Computed values

Rb2Ti4O9 (C2/m, No. 12) | r²SCAN | D_calc 4.02 g/cm^3 | decomposition energy ΔEd (compound minus competing phases) -7 meV/atom | cohesive energy 6.15 eV atom⁻¹
ZrOsAs (F-43m, No. 216) | r²SCAN | D_calc 10.29 g/cm^3 | decomposition energy ΔEd (compound minus competing phases) 462 meV/atom | cohesive energy 5.95 eV atom⁻¹ | DOS at the Fermi level 1.06 per eV per atom
Al32SbN31 (P-43m, No. 215) | r²SCAN | D_calc 3.40 g/cm^3 | decomposition energy ΔEd (compound minus competing phases) 127 meV/atom | cohesive energy 5.62 eV atom⁻¹
Cs2MgSiO4 (Cmc21, No. 36) | r2SCAN+U | D_calc 4.22 g/cm^3 | decomposition energy ΔEd (compound minus competing phases) 19 meV/atom
SrIr2Al5 (Immm, No. 71) | r²SCAN | D_calc 6.63 g/cm^3 | decomposition energy ΔEd (compound minus competing phases) 31 meV/atom | cohesive energy 4.99 eV atom⁻¹ | DOS at the Fermi level 0.41 per eV per atom
Ti4PdZn (P4/mmm, No. 123) | r2SCAN+rVV10 | D_calc 6.35 g/cm^3 | decomposition energy ΔEd (compound minus competing phases) -5 meV/atom | cohesive energy 4.62 eV atom⁻¹ | DOS at the Fermi level 0.70 per eV per atom
CuCdIn4 (P4/mcc, No. 124) | r2SCAN+rVV10 | D_calc 8.09 g/cm^3 | decomposition energy ΔEd (compound minus competing phases) 34 meV/atom | cohesive energy 2.68 eV atom⁻¹ | DOS at the Fermi level 0.36 per eV per atom
Ge8Te7Se (R3m) | r2SCAN+rVV10 | D_calc 6.02 g/cm^3 | decomposition energy ΔEd (compound minus competing phases) 37 meV/atom | cohesive energy 3.35 eV atom⁻¹